Ti6HfTa2In3 [Cmmm] by mBEEF → formation energy from the elements -0.15 eV/atom